formula, symmetry, system, method, remark, result, lab value
Sr₂TaNO₃, "Immm, no. 71", at 8 GPa, HSE06, -, calculated min. direct gap 1.701 eV; direction-averaged hole mass mh (harmonic mean) 0.363 m_e, -
Pd6TeSe7, Cm, -, rev-vdW-DF2, doubtful: it includes the strain energy of another functional's geometry, E_form -0.23 eV per atom, -
MoPt₂Se₅Te, "Cm, no. 8", -0.75% uniaxial strain along [010], optPBE-vdW, -, strain energy per atom 0.426 meV/atom; uniaxial tensile stress (negative in compression) -0.708 GPa, -
TaP, "I4₁md, no. 109", +3% biaxial strain in the (100) plane, rMGGAC, -, reflectance at 589 nm 45.90 %; RI at 589 nm 3.731; Im(ñ) at 589 nm 2.282; RI at 193 nm 2.371; Im(ñ) at 193 nm 2.347, -
Pd₂Cu₇Sn₃, "P3m1, no. 156", -, r2SCAN, doubtful: it includes the strain energy of another functional's geometry, E_form -0.08 eV per atom, -
CoPd₂PtTe₆, "R3̄, no. 148", at 2 GPa, rev-vdW-DF2, doubtful, electronic density of states near the Fermi level (within about 0.2 eV) 0.486 states/eV per atom, -
TiMoWO9, P4mm, -, HISS, -, cell volume per atom 13.8 Å^3/atom, -
Sc₂FeRuCo₄C₂, "I4/mmm, no. 139", -, PBEsol, -, cell volume per atom 11.1 Å^3/atom, -
half-Heusler MgCuSb, -, -, PET-OMat-S (machine-learned potential), -, lowest ω_opt(Γ) (< 0 if imaginary) 156.2 cm⁻¹, -
LaGdBiO2, P4/mmm, -, PBEsol, -, net spin moment 1.39 μB/atom, -
AlIn₂N₂P, "Imm2, no. 44", -, r2SCAN, -, E_form -0.43 eV per atom, -
MoCu₃S₄, "Ima2, no. 46", -, PBEsol, -, cell volume per atom 17.7 Å^3/atom, -
Hg₅Al₂, "C2/c, no. 15", -, r2SCAN, -, Hg-site bond length averaged over the 12 nearest neighbours 3.318 Å, -
Hf₂Mn₃Ir, "R3̄m, no. 166", spins 120° order, PBEsol, -, net spin moment 0.00 μB/atom, -
In4Al3As4P3, R3m, -, PBEsol, -, direction-averaged hole mass mh (harmonic mean) 0.139 m_e, -
HgAl₂O₄, "P4̄2m, no. 111", -, MACE-MPA-0 (machine-learned potential), -, elastic tensor component C44 38.89 GPa; νH 0.319, -
SiP₂O₇, "P6₃/m, no. 176", +1% biaxial strain in the (0001) plane, PBEsol, without LO-TO splitting, highest optical phonon frequency at Γ 1258 cm⁻¹, "unstrained SiP2O7 (cubic, Pa-3): highest zone-centre phonon 1234 cm⁻¹ (polycrystal, Ag mode, Raman spectroscopy)"
MoPdS4, P21/c, -, SevenNet-0 (machine-learned potential), -, E_form -0.32 eV per atom, -
PuIn₂, "Cmmm, no. 65", -, PBEsol, not the ground state, electronic density of states near the Fermi level (within about 0.4 eV) 2.472 states/eV per atom; largest single-site spin moment (m_max) 5.065 μ_B, -
Ta₂Au₂C, "R3̄m, no. 166", -, HSE06, -, elastic tensor component C33 306.3 GPa; elastic tensor component C44 76.73 GPa; νH 0.362; longitudinal wave speed cL in a polycrystal 4.127 km s⁻¹; transverse sound velocity vt of the polycrystalline aggregate 1.921 km s⁻¹; Debye temperature (elastic) 259.1 K, -
Ba₂ScN₄, "I4/mmm, no. 139", -, PBEsol, -, electronic density of states near the Fermi level (within about 0.2 eV) 0.993 states/eV per atom, -
ordered ZnS₀.₅Te₀.₅, "I4̄2d, no. 122", -, r2SCAN, -, me* 0.14 m_e, -
TaOsAgO₆, "P312, no. 149", +1% biaxial strain in the (0001) plane, r2SCAN, -, lattice parameter a 5.280 Å; length of lattice vector c 4.752 Å; crystallographic density Dx 8.323 g/cm³; ⟨dNN⟩ 2.004 Å; distance from silver to the closest atom in its first coordination shell 2.371 Å; d_max from Ag to its first coordination shell 2.371 Å, -
Zr₆CrSb₂, "P6̄2m, no. 189", -, PBEsol, -, electronic density of states near the Fermi level (within about 0.2 eV) 0.895 states/eV per atom; VRH shear modulus G 50.92 GPa; VRH Young's modulus 133.8 GPa; elastic tensor component C11 183.1 GPa; elastic tensor component C12 110.5 GPa; elastic tensor component C13 82.89 GPa, -